Computed values

Within r2SCAN meta-GGA, Hf3 Ni2 Zn3 (P-62m, hexagonal) is found to have an atomic volume of 16.2 A^3/atom.